When the point defect P_O (site 2 of 3) in melilite-type Ge₂MnO₇Sr₂ (1 in 28) is calculated with DFT (PBEsol), the substitution energy is 4.28 eV.
When the point defect O_N in hexagonal ordered Hf₂In₀.₅Ga₀.₅N [P-6m2] (1 in 8) is calculated with DFT-LDA (remark: doubtful: it includes the strain energy of another functional's geometry), the substitution energy is -0.79 eV.
When the point defect Mo_Cr in cubic Cr₄GaW [F-43m] (1 in 16) is calculated with DFT (r2SCAN), the substitution energy is 0.37 eV.
When the point defect Co_Cu in tetragonal CuNb₂Ni₉ [P4/mmm] (1 in 4) is calculated with r²SCAN+rVV10, the substitution energy is 0.19 eV.
We ran rVV10 on Zn substituting for In (site 7 of 8) in In8Te3Se3S2 [Pm] (1 in 16) and found that its substitution energy is 0.34 eV.
When Ga substituting for In (next to 1 In and 3 Te) in In2TeSe [P-6m2] (1 in 16) is calculated with PET-OMat-S (machine-learned potential) (remark: doubtful: it includes the strain energy of another functional's geometry), the substitution energy is -0.04 eV.
We ran r²SCAN+SOC on the point defect Zr_Mg in hexagonal B₂Mg (1 in 24) (remark: doubtful: it includes the strain energy of another functional's geometry) and found that its substitution energy is -2.33 eV.
We ran hybrid DFT (HSE06) on the point defect S_As in orthorhombic ordered InP₀.₇₅As₀.₂₅ [I2₁2₁2₁] (1 in 4) (remark: doubtful: it includes the strain energy of another functional's geometry) and found that its substitution energy is 0.44 eV.
We ran DFT (r2SCAN) on the point defect Al_Zn in tetragonal AgZn₂Zr [P4/mmm] (1 in 16) and found that its substitution energy is -0.33 eV.
We ran DFT (r2SCAN) on the point defect Mn_Pt in cubic In₇Pt₃ [Im-3m] (1 in 12) and found that its substitution energy is 2.07 eV.
When the point defect N_O (4-fold site) in monoclinic KLaO₆Ti₂ [C2/m] (1 in 18) is calculated with DFT-LDA (remark: doubtful: it includes the strain energy of another functional's geometry), the substitution energy is 5.28 eV.
When the point defect C_O in cubic Ba₂InO₆Pt [Fm-3m] (1 in 24) is calculated with r²SCAN+D3(BJ)-ATM, the substitution energy is 5.32 eV.
We ran PET-OMat-S (machine-learned potential) on the point defect Ag_Cu (site 3 of 4) in monoclinic ordered Mg₀.₇₅Zn₀.₂₅Cu₂ [Cm] (1 in 24) and found that its substitution energy is 0.28 eV.
We ran TM on the point defect Au_Co in tetragonal Al₅CoSc [P4/mmm] (1 in 4) and found that its substitution energy is 0.96 eV.
We ran hybrid DFT (HSE06) on Mn substituting for Ca in Ca2Ga2O5 [Ima2] (1 in 8) and found that its substitution energy is 2.88 eV.
When the point defect Gd_In in rock-salt InSe [Fm-3m] (1 in 16) is calculated with DFT (r2SCAN) (remark: doubtful: it includes the strain energy of another functional's geometry), the substitution energy is -3.03 eV.